DFT results

When Al0.25Ga0.75N/In0.1875Ga0.8125N on ZnO(0001) is calculated with HSE06+SOC, the conduction band step from Al0.25Ga0.75N to In0.1875Ga0.8125N is -0.736 eV and the calculated Eg(Al0.25Ga0.75N) is 3.45 eV.

We ran HSE06+SOC on Cd0.25Zn0.75O/Mg0.375Zn0.625O on ZnO(10−10) and found that its conduction band step from Cd0.25Zn0.75O to Mg0.375Zn0.625O is 0.980 eV, its calculated Eg(Cd0.25Zn0.75O) is 1.92 eV and its calculated Eg(Mg0.375Zn0.625O) is 3.31 eV.

We ran HSE06+SOC on In0.3125Ga0.6875As0.125Sb0.875/In0.25Al0.75As0.5Sb0.5 on GaSb(001) and found that its conduction band step from In0.3125Ga0.6875As0.125Sb0.875 to In0.25Al0.75As0.5Sb0.5 is 0.483 eV, its valence band step from In0.25Al0.75As0.5Sb0.5 to In0.3125Ga0.6875As0.125Sb0.875 is 0.561 eV, its calculated Eg(In0.3125Ga0.6875As0.125Sb0.875) is 0.333 eV and its calculated Eg(In0.25Al0.75As0.5Sb0.5) is 1.38 eV.

We ran HSE06+SOC on a Si0.125Ge0.875/Si0.5Ge0.5 heterostructure, (001) orientation, at the in-plane lattice constant of Si and found that its conduction band step from Si0.125Ge0.875 to Si0.5Ge0.5 is -0.152 eV, its valence band step from Si0.5Ge0.5 to Si0.125Ge0.875 is 0.399 eV, its calculated Eg(Si0.125Ge0.875) is 0.534 eV and its calculated Eg(Si0.5Ge0.5) is 0.781 eV.

When an In0.1875Ga0.8125Sb/Al0.6875Ga0.3125Sb heterostructure, (001) orientation, at the in-plane lattice constant of GaSb is calculated with HSE06+SOC, the conduction band step from In0.1875Ga0.8125Sb to Al0.6875Ga0.3125Sb is 0.546 eV, the valence band step from Al0.6875Ga0.3125Sb to In0.1875Ga0.8125Sb is 0.364 eV, the calculated Eg(In0.1875Ga0.8125Sb) is 0.425 eV and the calculated Eg(Al0.6875Ga0.3125Sb) is 1.34 eV.

We ran HSE06+SOC on InAs/AlAs0.125Sb0.875 on InP(001) and found that its conduction band step from InAs to AlAs0.125Sb0.875 is 1.08 eV, its valence band step from AlAs0.125Sb0.875 to InAs is -0.220 eV, its calculated Eg(InAs) is 0.319 eV and its calculated Eg(AlAs0.125Sb0.875) is 1.18 eV.

We ran HSE06+SOC on a GaN/Al0.8125Ga0.1875N heterostructure, (0001) orientation, at the in-plane lattice constant of GaN and found that its conduction band step from GaN to Al0.8125Ga0.1875N is 1.02 eV, its calculated Eg(GaN) is 3.22 eV and its calculated Eg(Al0.8125Ga0.1875N) is 4.67 eV.

When an In0.125Al0.6875Ga0.1875N/Al0.8125Ga0.1875N heterostructure, (0001) orientation, at the in-plane lattice constant of GaN is calculated with HSE06+SOC, the conduction band step from In0.125Al0.6875Ga0.1875N to Al0.8125Ga0.1875N is 0.693 eV and the calculated Eg(Al0.8125Ga0.1875N) is 4.67 eV.

We ran HSE06+SOC on a Ge/Zn0.5Cd0.5S heterostructure, (110) orientation, at the in-plane lattice constant of Ge (remark: this method failed a lab check: barrier for electrons) and found that its conduction band step from Ge to Zn0.5Cd0.5S is -0.206 eV.

We ran HSE06+SOC on an Al0.0625Ga0.9375Sb/In0.0625Al0.9375As heterostructure, (110) orientation, at the in-plane lattice constant of In0.5625Ga0.4375As and found that its conduction band step from Al0.0625Ga0.9375Sb to In0.0625Al0.9375As is 0.0715 eV, its valence band step from In0.0625Al0.9375As to Al0.0625Ga0.9375Sb is 1.26 eV, its calculated Eg(Al0.0625Ga0.9375Sb) is 0.444 eV and its calculated Eg(In0.0625Al0.9375As) is 1.78 eV.

We ran HSE06+SOC on InP/Zn0.5Cd0.5Se on InP(110) (remark: this method failed a lab check: barrier for electrons) and found that its conduction band step from InP to Zn0.5Cd0.5Se is -0.0670 eV.

When PbSnO3/CaSnO3 on KTaO3(001) is calculated with a dielectric-dependent hybrid+SOC (remark: this method failed a lab check: barrier for electrons), the conduction band step from PbSnO3 to CaSnO3 is 0.476 eV.

We ran HSE06+SOC on an In0.625Al0.1875Ga0.1875As/In0.6875Al0.3125P heterostructure, (001) orientation, at the in-plane lattice constant of InP and found that its conduction band step from In0.625Al0.1875Ga0.1875As to In0.6875Al0.3125P is 0.583 eV, its valence band step from In0.6875Al0.3125P to In0.625Al0.1875Ga0.1875As is 0.396 eV, its calculated Eg(In0.625Al0.1875Ga0.1875As) is 0.856 eV and its calculated Eg(In0.6875Al0.3125P) is 1.83 eV.

We ran HSE06+SOC on an Al0.0625Ga0.9375As0.4375Sb0.5625/In0.75Al0.25As heterostructure, (001) orientation, at the in-plane lattice constant of In0.75Al0.25As and found that its conduction band step from Al0.0625Ga0.9375As0.4375Sb0.5625 to In0.75Al0.25As is -0.296 eV, its valence band step from In0.75Al0.25As to Al0.0625Ga0.9375As0.4375Sb0.5625 is 0.527 eV, its calculated Eg(Al0.0625Ga0.9375As0.4375Sb0.5625) is 0.620 eV and its calculated Eg(In0.75Al0.25As) is 0.851 eV.

We ran HSE06+SOC on Si0.625Ge0.3125Sn0.0625/Si0.71875Ge0.28125 on Si0.75Ge0.25(001) and found that its conduction band step from Si0.625Ge0.3125Sn0.0625 to Si0.71875Ge0.28125 is -0.0210 eV, its valence band step from Si0.71875Ge0.28125 to Si0.625Ge0.3125Sn0.0625 is 0.249 eV, its calculated Eg(Si0.625Ge0.3125Sn0.0625) is 0.788 eV and its calculated Eg(Si0.71875Ge0.28125) is 1.02 eV.

When In0.5625Ga0.4375As/In0.1875Al0.6875Ga0.125As0.5625Sb0.4375 on In0.625Al0.375As(001) is calculated with HSE06+SOC, the conduction band step from In0.5625Ga0.4375As to In0.1875Al0.6875Ga0.125As0.5625Sb0.4375 is 1.01 eV, the valence band step from In0.1875Al0.6875Ga0.125As0.5625Sb0.4375 to In0.5625Ga0.4375As is -0.0343 eV, the calculated Eg(In0.5625Ga0.4375As) is 0.540 eV and the calculated Eg(In0.1875Al0.6875Ga0.125As0.5625Sb0.4375) is 1.51 eV.

When a LaGaO3/NaSbO3 heterostructure, (001) orientation, at the in-plane lattice constant of Ba0.5Sr0.5TiO3 is calculated with a dielectric-dependent hybrid+SOC (remark: this method failed a lab check: barrier for electrons), the conduction band step from LaGaO3 to NaSbO3 is -3.23 eV.

When an In0.375Al0.625P0.9375Sb0.0625/Zn0.6875Mg0.3125S0.125Se0.875 heterostructure, (110) orientation, at the in-plane lattice constant of GaAs is calculated with HSE06+SOC (remark: this method failed a lab check: barrier for electrons), the conduction band step from In0.375Al0.625P0.9375Sb0.0625 to Zn0.6875Mg0.3125S0.125Se0.875 is -0.00488 eV.

When GaAs0.3125Sb0.6875/Al0.875Ga0.125As0.9375Sb0.0625 on InP(001) is calculated with HSE06+SOC, the conduction band step from GaAs0.3125Sb0.6875 to Al0.875Ga0.125As0.9375Sb0.0625 is 0.0506 eV, the valence band step from Al0.875Ga0.125As0.9375Sb0.0625 to GaAs0.3125Sb0.6875 is 0.846 eV, the calculated Eg(GaAs0.3125Sb0.6875) is 0.652 eV and the calculated Eg(Al0.875Ga0.125As0.9375Sb0.0625) is 1.55 eV.

We ran HSE06+SOC on a GaN/In0.375Ga0.625N heterostructure, (0001) orientation, at the in-plane lattice constant of In0.25Ga0.75N and found that its conduction band step from GaN to In0.375Ga0.625N is -0.748 eV, its calculated Eg(GaN) is 2.83 eV and its calculated Eg(In0.375Ga0.625N) is 1.89 eV.

When an In0.9375Ga0.0625As0.9375Sb0.0625/Al0.5Ga0.5As0.375Sb0.625 heterostructure, (001) orientation, at the in-plane lattice constant of InP is calculated with HSE06+SOC, the conduction band step from In0.9375Ga0.0625As0.9375Sb0.0625 to Al0.5Ga0.5As0.375Sb0.625 is 1.23 eV, the valence band step from Al0.5Ga0.5As0.375Sb0.625 to In0.9375Ga0.0625As0.9375Sb0.0625 is -0.0994 eV and the calculated Eg(Al0.5Ga0.5As0.375Sb0.625) is 1.34 eV.

When an In0.4375Ga0.5625As/InP heterostructure, (001) orientation, at the in-plane lattice constant of InP is calculated with HSE06+SOC, the conduction band step from In0.4375Ga0.5625As to InP is 0.303 eV, the valence band step from InP to In0.4375Ga0.5625As is 0.454 eV, the calculated Eg(In0.4375Ga0.5625As) is 0.627 eV and the calculated Eg(InP) is 1.38 eV.

We ran HSE06+SOC on an In0.3125Ga0.6875As/In0.3125Al0.5Ga0.1875As heterostructure, (001) orientation, at the in-plane lattice constant of In0.25Ga0.75As and found that its conduction band step from In0.3125Ga0.6875As to In0.3125Al0.5Ga0.1875As is 0.525 eV, its valence band step from In0.3125Al0.5Ga0.1875As to In0.3125Ga0.6875As is 0.269 eV, its calculated Eg(In0.3125Ga0.6875As) is 0.809 eV and its calculated Eg(In0.3125Al0.5Ga0.1875As) is 1.60 eV.

We ran HSE06+SOC on CdS0.375Se0.5625Te0.0625/ZnSe0.375Te0.625 on ZnTe(001) and found that its conduction band step from CdS0.375Se0.5625Te0.0625 to ZnSe0.375Te0.625 is 0.895 eV, its valence band step from ZnSe0.375Te0.625 to CdS0.375Se0.5625Te0.0625 is -0.628 eV, its calculated Eg(CdS0.375Se0.5625Te0.0625) is 1.43 eV and its calculated Eg(ZnSe0.375Te0.625) is 1.69 eV.

We ran HSE06+SOC on In0.5Ga0.5As/Al0.3125Ga0.6875As0.75Sb0.25 on In0.25Al0.75As(001) and found that its conduction band step from In0.5Ga0.5As to Al0.3125Ga0.6875As0.75Sb0.25 is 0.595 eV, its valence band step from Al0.3125Ga0.6875As0.75Sb0.25 to In0.5Ga0.5As is -0.0303 eV, its calculated Eg(In0.5Ga0.5As) is 0.727 eV and its calculated Eg(Al0.3125Ga0.6875As0.75Sb0.25) is 1.29 eV.

We ran a dielectric-dependent hybrid+SOC on a β-Al0.25Ga1.75O3/β-AlIn0.5Ga0.5O3 heterostructure, (−201) orientation, at the in-plane lattice constant of β-AlIn0.5Ga0.5O3 and found that its conduction band step from β-Al0.25Ga1.75O3 to β-AlIn0.5Ga0.5O3 is 0.244 eV, its calculated Eg(β-Al0.25Ga1.75O3) is 5.03 eV and its calculated Eg(β-AlIn0.5Ga0.5O3) is 5.14 eV.

We ran a dielectric-dependent hybrid+SOC on AgTaO3/NaSbO3 on LSAT(001) (remark: this method failed a lab check: barrier for electrons) and found that its conduction band step from AgTaO3 to NaSbO3 is -1.07 eV.

We ran HSE06+SOC on Al0.625Ga0.375N/Al0.75Ga0.25N on Al0.625Ga0.375N(0001) and found that its conduction band step from Al0.625Ga0.375N to Al0.75Ga0.25N is 0.188 eV, its calculated Eg(Al0.625Ga0.375N) is 4.61 eV and its calculated Eg(Al0.75Ga0.25N) is 4.86 eV.

When an AlN/In0.0625Al0.9375N heterostructure, (0001) orientation, at the in-plane lattice constant of GaN is calculated with HSE06+SOC, the conduction band step from AlN to In0.0625Al0.9375N is -0.404 eV, the calculated Eg(AlN) is 5.08 eV and the calculated Eg(In0.0625Al0.9375N) is 4.72 eV.

We ran a dielectric-dependent hybrid+SOC on a SrSnO3/AgNbO3 heterostructure, (001) orientation, at the in-plane lattice constant of GdScO3 (remark: this method failed a lab check: barrier for electrons) and found that its conduction band step from SrSnO3 to AgNbO3 is -0.842 eV.

When In0.5Ga0.5As/In0.4375Al0.5625P on In0.375Ga0.625As(001) is calculated with HSE06+SOC, the conduction band step from In0.5Ga0.5As to In0.4375Al0.5625P is 0.495 eV, the valence band step from In0.4375Al0.5625P to In0.5Ga0.5As is 0.666 eV, the calculated Eg(In0.5Ga0.5As) is 0.708 eV and the calculated Eg(In0.4375Al0.5625P) is 1.87 eV.

We ran HSE06+SOC on a Si/Ge0.9375Sn0.0625 heterostructure, (001) orientation, at the in-plane lattice constant of Si0.78125Ge0.21875 and found that its conduction band step from Si to Ge0.9375Sn0.0625 is 0.491 eV, its valence band step from Ge0.9375Sn0.0625 to Si is -1.08 eV, its calculated Eg(Si) is 0.979 eV and its calculated Eg(Ge0.9375Sn0.0625) is 0.387 eV.